Computed values

* LuGa2AlSe6 [R3]: GGA-PBE (remark: doubtful: the gap is so narrow that the bands may be inverted) CBM effective mass 0.05 m0
* YScGaN3 [P3m1]: GGA-PBEsol CBM effective mass 0.35 m0
* In2GaAlO6 [Cm], +2.25% uniaxial deformation along [010]: DFT-LDA CBM effective mass 0.23 m0
* GeSi9 [R3m], -2% uniaxial strain along [1-100]: GGA-PBE (remark: doubtful: the gap is so narrow that the bands may be inverted) CBM effective mass 0.28 m0
* MgZnSeTe [Pmm2], biaxial ε∥ = +1.5%, (001) plane: WC CBM effective mass 0.13 m0
* AlN (aluminum nitride) [P6_3/mmc], under 1.5 GPa pressure: WC CBM effective mass 0.28 m0
* alpha-silicon nitride, +2.4% biaxial (11-20) strain at constant perpendicular cell length: GFN1-xTB (tight binding) CBM effective mass 0.89 m0 [experiment: Si3N4 (amorphous): electron mass 0.5 m_e (film, approximate value)]
* Li4NH (lithium nitride hydride) [I4_1/a], biaxial ε∥ = -2%, (100) plane: GGA-PBE CBM effective mass 0.50 m0
* Ba2ZrSnO6 [P4/mmm], +1.5% uniaxial strain along [001]: GGA-PBEsol CBM effective mass 0.31 m0
* Ga2TeSe [P63mc]: r²SCAN+D3(BJ) (remark: doubtful) CBM effective mass 0.14 m0
* TaSbO5 [Amm2]: GGA-PBE CBM effective mass 0.47 m0
* rhombohedral double perovskite Ba2BiTaO6: GGA-PBE CBM effective mass 0.50 m0